Simulation summary

Crystal & Symmetry & System & Functional & Remark & E$_{form}$ [eV] \\
\hline
Al$_5$Ge & #65 & neutral germanium-on-aluminum antisite (site 1 of 3), Al-rich environment, 36 atoms per supercell & PBEsol & - & 0.0 \\
Zn$_3$Ni$_8$Zr & #156 & neutral missing nickel atom (site 1 of 4), supercell size: 36 atoms, reference: pure elements & r²SCAN & - & 1.3 \\
SnCoLa$_5$ & #123 & neutral missing tin atom, supercell size: 28 atoms, reference: pure elements & PBEsol & - & 3.7 \\
Pd$_2$Ca$_3$ & #127 & neutral missing palladium atom, Ca-rich environment, 30 atoms per supercell & vdW-DF3-opt2 & doubtful: it includes the strain energy of another functional's geometry & 0.0 \\